r²SCAN+rVV10 run on amorphous La61Al29Ba10 oxynitride with 31% N (remark: a learned potential made the glass) finished: k_min(300 K) in the Cahill-Pohl model = 0.74 W m-1 K-1, Cahill–Pohl κ_min in the high-temperature limit = 0.80 W m-1 K-1, v_L = 4.62 km/s, shear wave speed = 2.39 km/s
r²SCAN+rVV10 run on C81H19 glass (2.206 g/cm3) (remark: a learned potential made the glass) finished: harmonic heat capacity at 100 K = 0.154 J g⁻¹ K⁻¹, harmonic heat capacity at 150 K = 0.309 J g⁻¹ K⁻¹, harmonic heat capacity at 200 K = 0.481 J g⁻¹ K⁻¹, harmonic heat capacity at 250 K = 0.658 J g⁻¹ K⁻¹, harmonic heat capacity at 300 K = 0.830 J g⁻¹ K⁻¹, harmonic heat capacity at 400 K = 1.14 J g⁻¹ K⁻¹
r²SCAN+rVV10 run on Al0.63Si0.32B0.05O0.95N0.47 glass (remark: a learned potential made the glass) finished: density ρ = 2.97 g/cm³
r²SCAN+rVV10 run on Al2O3–ZrO2–SiO2 glass (53.8 mol% Al2O3, 36.9 mol% ZrO2, 9.2 mol% SiO2) (remark: a learned potential made the glass) finished: density ρ = 3.78 g/cm³
r²SCAN+rVV10 run on TiO2–Bi2O3 glass (67.5 mol% TiO2, 32.5 mol% Bi2O3) (remark: a learned potential made the glass; this method failed its lab check; its conductivities tend to be low) finished: κ_AF(100 K) = 0.350 W m-1 K-1, κ_AF(150 K) = 0.494 W m-1 K-1, κ_AF(200 K) = 0.600 W m-1 K-1, κ_AF(250 K) = 0.676 W m-1 K-1, κ_AF(400 K) = 0.797 W m-1 K-1, κ_AF(500 K) = 0.834 W m-1 K-1
r²SCAN+rVV10 run on amorphous In43Ge22Sn19Si16 oxide (remark: a learned potential made the glass; this method failed its lab check; its conductivities tend to be low) finished: κ_AF(600 K) = 0.739 W m-1 K-1
r²SCAN+rVV10 run on amorphous Ge44Ag21Te35 (remark: a learned potential made the glass; this method failed its lab check; its conductivities tend to be low) finished: thermal conductivity (Allen-Feldman, 300 K) = 0.196 W m-1 K-1, thermal diffusivity (300 K) = 0.129 mm²/s
r²SCAN run on Si0.79Ba0.21O0.53N0.84 glass (remark: a learned potential made the glass) finished: total dielectric constant (electronic + ionic) = 9.335
r²SCAN with HSE06's shift run on Ge30As31Se39 glass (at.%) (remark: a learned potential made the glass) finished: real part of the refractive index at 1550 nm = 3.279
r²SCAN+rVV10 run on Si0.71Al0.29O0.4N0.97 glass (remark: a learned potential made the glass) finished: k_min(300 K) in the Cahill-Pohl model = 1.5 W m-1 K-1, Cahill–Pohl κ_min in the high-temperature limit = 2.2 W m-1 K-1, v_L = 9.16 km/s, shear wave speed = 5.26 km/s
r²SCAN+rVV10 run on Ge15Te18Se67 glass (at.%) (remark: a learned potential made the glass; its conductivities tend to be high) finished: k_min(300 K) in the Cahill-Pohl model = 0.23 W m-1 K-1, Cahill–Pohl κ_min in the high-temperature limit = 0.23 W m-1 K-1, v_L = 2.04 km/s, shear wave speed = 1.10 km/s
r²SCAN+rVV10 run on Al2O3–SiO2–Y2O3 glass (62.7 mol% Al2O3, 30.5 mol% SiO2, 6.8 mol% Y2O3) (remark: a learned potential made the glass) finished: average Born dynamical charge of aluminum = 2.77 e, average Born dynamical charge of oxygen = -1.83 e, average Born dynamical charge of silicon = 3.17 e, average Born dynamical charge of yttrium = 3.59 e
r²SCAN+rVV10 run on amorphous Zr50Bi40Ti10 oxide (remark: a learned potential made the glass; this method failed its lab check; its conductivities tend to be low) finished: κ_AF(100 K) = 0.359 W m-1 K-1, κ_AF(150 K) = 0.510 W m-1 K-1, κ_AF(200 K) = 0.621 W m-1 K-1, κ_AF(250 K) = 0.697 W m-1 K-1, κ_AF(400 K) = 0.815 W m-1 K-1, κ_AF(500 K) = 0.850 W m-1 K-1
HSE run on O62.5Al25Hf12.5 glass, cobalt substituting for aluminum (remark: this method missed its lab check; a learned potential made the glass; only 2 of 6 sites gave a value) finished: standard deviation of the vertical -1 → -2 trap level above the valence band edge, taken over sites = 0.58 eV
r²SCAN+rVV10 run on Ge30Sb15Te18Se37 glass (at.%) (remark: a learned potential made the glass; this method failed its lab check; its conductivities tend to be low) finished: κ_AF(100 K) = 0.148 W m-1 K-1, κ_AF(150 K) = 0.156 W m-1 K-1, κ_AF(200 K) = 0.160 W m-1 K-1, κ_AF(250 K) = 0.161 W m-1 K-1, κ_AF(400 K) = 0.163 W m-1 K-1, κ_AF(500 K) = 0.163 W m-1 K-1
r²SCAN+rVV10 run on In20Ge25As6Se49 glass (at.%) (remark: a learned potential made the glass) finished: density ρ = 5.20 g/cm³